Calculated properties

GaAl₂As₂Sb (I-4m2) was studied in PET-OMat-S (machine-learned potential), where its min. optical phonon freq. at Γ (imag. as negative) equals 64.97 1/cm, its lattice thermal conductivity (κ_xx + κ_yy + κ_zz)/3 at 300 K equals 26.10 W/(m·K), its basal-plane (⊥ c) lattice thermal conductivity at T = 300 K equals 29.05 W/(m·K) and its κ_l,avg (300 K, no isotope scattering) equals 26.48 W/(m·K).
InGa₄AlSb₆ (P3m1) (-1.5% [11-20] uniaxial strain) was studied in hybrid DFT (HSE06), where its computed min. direct gap equals 0.446 eV, its energy difference ΔE with respect to the unstrained lattice equals 1.825 meV per atom and its applied uniaxial stress (σ > 0 for tension) equals -1.307 GPa.
Within DFT (PBEsol), BaPt2Zn2 (I4/mmm) is found to have a volume of 20.3 A^3/atom.
In5Al2As4P3 (R3m) (+2.25% shear strain between [1-100] and [0001]) was studied in hybrid DFT (HSE06), where its computed E_gap equals 1.06 eV.